Computed values

With PBEsol, we obtain for As5BaCa8P [P1] a mean bond length at the P site for 7-fold coordination of 3.025 Å.